hexagonal hafnium telluride HfTe2 (No. 186), (0001) biaxial strain, ε = -1.6% by mBEEF → density of states within about 0.2 eV of the Fermi level 0.252 states/eV per atom
orthorhombic intermetallic VFeCoPt (No. 47) by r2SCAN meta-GGA (remark: doubtful) → density of states within about 0.2 eV of the Fermi level 0.520 states/eV per atom, mean Fermi velocity 3.359 10⁵ m/s, spin polarisation near the Fermi level -85.95 %, shear modulus (Hill average) 118.0 GPa, Young's modulus (Hill average) 291.7 GPa, largest spin moment on one atom 2.784 μB
HgF (Fm-3m) by rev-vdW-DF2 → density of states within about 0.2 eV of the Fermi level 0.460 states/eV per atom, mean Fermi velocity 5.546 10⁵ m/s, energy relative to the I4/mmm structure 375.7 meV/atom
orthorhombic calcium lanthanum telluride Ca3LaTe4 (No. 65), lattice parameters set to Ca3LaSe4 values by GGA-PBEsol → density of states within about 0.2 eV of the Fermi level 0.218 states/eV per atom
A15 Mo by r2SCAN meta-GGA → density of states within about 0.2 eV of the Fermi level 0.522 states/eV per atom
tetragonal tantalum palladium silicide Ta2PdSi2 (No. 127), lattice parameters set to Hf2PdSi2 values by GGA-PBEsol → density of states within about 0.2 eV of the Fermi level 0.634 states/eV per atom
trigonal intermetallic PtCu5Al4 (No. 156) by WC (remark: doubtful) → density of states within about 0.2 eV of the Fermi level 0.296 states/eV per atom
cubic intermetallic Y3ScAl4 (No. 229) by DFT-LDA → density of states within about 0.2 eV of the Fermi level 0.401 states/eV per atom
NbRh4Al (F-43m) by GGA-PBEsol → density of states within about 0.2 eV of the Fermi level 0.838 states/eV per atom, shear modulus (Hill average) 79.02 GPa, Young's modulus (Hill average) 213.2 GPa, elastic constant C11 323.3 GPa, elastic constant C12 191.9 GPa, elastic constant C44 89.40 GPa
tetragonal intermetallic Nb3Au2 (No. 139), (001) biaxial strain, ε = -0.5% by GGA-PBEsol → density of states within about 0.2 eV of the Fermi level 0.681 states/eV per atom, energy relative to the unstrained cell 0.864 meV/atom, mean in-plane stress, positive in tension -1.486 GPa
GdNiPd3In (R3m) by GGA-PBEsol → density of states within about 0.2 eV of the Fermi level 0.567 states/eV per atom, spin polarisation near the Fermi level 0.57 %, largest spin moment on one atom 6.971 μB
trigonal ordered Sr0.5Ca0.5AuGa (No. 164) by OFR2 (remark: doubtful: the k-mesh, or the interpolation on it, may be too coarse) → density of states within about 0.2 eV of the Fermi level 0.549 states/eV per atom
hexagonal intermetallic UCoGa (No. 189), (0001) biaxial strain, ε∥ = +2.4%, ε⊥ = 0 by GGA-PBEsol → density of states within about 0.2 eV of the Fermi level 1.521 states/eV per atom, spin polarisation near the Fermi level 53.02 %, largest spin moment on one atom 1.196 μB, energy relative to the unstrained cell 16.29 meV/atom, mean in-plane stress, positive in tension 6.328 GPa
1T-NbS2 by GGA-PBEsol → density of states within about 0.2 eV of the Fermi level 0.613 states/eV per atom, mean Fermi velocity 4.397 10⁵ m/s
Mo2CrTaN4 (P-3m1), on the lattice of Mo2CrRuN4 by HSE06 hybrid DFT → density of states within about 0.2 eV of the Fermi level 0.288 states/eV per atom, shear modulus (Hill average) 246.3 GPa, Young's modulus (Hill average) 611.1 GPa, elastic constant C11 662.4 GPa, elastic constant C12 242.8 GPa, elastic constant C13 219.3 GPa
hexagonal vanadium selenide VSe (No. 194), (0001) biaxial strain, ε = +2% by TASK (remark: not the ground state) → density of states within about 0.2 eV of the Fermi level 0.249 states/eV per atom, mean Fermi velocity 1.621 10⁵ m/s, spin polarisation near the Fermi level 100 %, largest spin moment on one atom 2.797 μB